Calculated properties

reaction CH2NC* + O* → CHNC* + OH* on the Mo(111) surface | rev-vdW-DF2 (remark: this method missed its lab check) | activation barrier from the separately adsorbed reactants 1.06 eV
reaction CH2CC* + O* → CHCC* + OH* on the Ru(0001) surface | optB88-vdW//rev-vdW-DF2 (remark: the same calculation in rev-vdW-DF2 missed its lab check) | activation barrier from the separately adsorbed reactants 1.76 eV